Simulation summary

r²SCAN+rVV10 run on trigonal Be4GeTe5 (P3m1) finished: ρ = 5.26 g/cm^3, decomposition energy (negative if stable) = 44 meV per atom, E_coh = 3.55 eV atom⁻¹
r²SCAN+rVV10 run on rhombohedral GaAlGe4As2 (R3m) finished: ρ = 4.91 g/cm^3, decomposition energy (negative if stable) = 30 meV per atom, E_coh = 3.87 eV atom⁻¹
HSE06 run on HgTe5 (P3221) finished: calculated band-gap energy = 1.27 eV
perturbation theory (r²SCAN) run on KTlBi2Te4 (R-3m), temperature: 600, bands: hse06, carriers: holes, doping: 19 finished: high-frequency dielectric constant ε_∞ used in the AMSET calculation = 14.4
r²SCAN with the gap of HSE06, with independent particles run on orthorhombic bismuth metasilicate (Cmc2_1) finished: k (film, λ = 193 nm) = 1.24, optical constant n of the film at a wavelength of 193 nm = 2.65
B3LYP run on orthorhombic Li2ZnAl2(CN2)5 (C222_1) finished: net magnetic moment μ = 0.00 μB/atom
HSE06 run on Ga5Al3O12 (Cm) finished: net magnetic moment μ = 0.00 μB/atom
HSE06, on the structure from r²SCAN+rVV10 run on rhombohedral tin disulfide (R-3m) finished: high-frequency dielectric constant (HSE06) = 6.43 [lab value: SnS2 (P-3m1): electronic permittivity 5.7 (along c, infrared reflectivity)]
r²SCAN run on tetragonal BaLa2MnN5 (I4/mcm) finished: ρ = 6.45 g/cm^3, decomposition energy (negative if stable) = 49 meV per atom, E_coh = 5.16 eV atom⁻¹
linear response in PBEsol run on tetragonal Li3PtGe3 (P-4m2) finished: λ_ep = 0.33
r²SCAN+rVV10 run on cubic BeAlB (F-43m), temperature: 300, grain: 20 finished: r2SCAN BTE 4ph share of heat-carrying phonon scattering at T = 300 K = 5.2 %, r2SCAN BTE mean free path Λ_50 at 50% thermal conductivity accumulation at 300 K = 80.3 nm
r²SCAN run on tetragonal Sc2Au5Al (P4/mmm) finished: calculated band-gap energy = 0.00 eV